r2SCAN meta-GGA run on Y6Sc2Mg (P42/mnm, #136) finished: cell volume per atom = 30.4 Å³/atom
r2SCAN meta-GGA run on YPd3Al9 (R32, #155) finished: formation energy = -0.66 eV/atom
r2SCAN meta-GGA run on La6CoRh (R-3, #148) finished: absolute value of the nuclear quadrupole coupling constant of cobalt = 7.28 MHz, frequency of the uppermost Co NQR line = 1.56 MHz, main component Vzz of the EFG tensor at Rh = 0.96 ×10²¹ V/m², EFG asymmetry parameter η at the Rh site = 0.00
r2SCAN meta-GGA run on Sc2NiPdSb2 (Pm) finished: formation energy = -1.05 eV/atom
r2SCAN meta-GGA run on Nd7Pt3 (P63mc, #186) finished: formation energy = -0.81 eV/atom
r2SCAN meta-GGA run on strontium metaphosphate (P21/c, #14) finished: shear modulus = 30.9 GPa, E-modulus = 76.7 GPa, Poisson's ratio = 0.24, ρ = 3.26 g/cc, hydrostatic bulk modulus = 49.0 GPa, AU = 0.10; vs measured: SrP2O6 (amorphous): density 3.2 g/cm³
r²SCAN+U+rVV10 run on TlPuTiCl6 (C2/c, #15) finished: magnetic moment = 0.78 μB per atom
HSE06 hybrid DFT run on InGaF4 (C2/c) finished: calculated bandgap energy = 3.54 eV